Simulation summary

orthorhombic YF3
functional: r²SCAN
electron density of states mass: 6.4 m_e
effective density of conduction states at 300 K: 4.1e+20 per cm³
distance to the next conduction band: 0.00 eV
hole mass: 9.6 m_e
hole density of states mass: 19 m_e
effective density of valence states at 300 K: 2.1e+21 per cm³

Al3Zn8Ag2 (P2/m, no. 10)
functional: r²SCAN
width of hyperbolic range: 0.00 eV
mean interband ε2 from 800 to 2500 nm: 85

AgMgY3 (Cmcm, no. 63)
functional: r²SCAN
remark: metallic, and in good metals electrons carry most of the heat
bulk over shear modulus: 1.98
longitudinal sound speed: 4.15 km/s
transverse sound speed: 2.28 km/s
mean sound speed: 2.54 km/s
Debye temperature: 251 K
minimum lattice thermal conductivity: 0.53 W/(m K)

Al2Rh2CoCrTi2 (P-4m2, no. 115)
functional: r²SCAN
interband ε2 (3 eV): 23
interband ε2 (5 eV): 10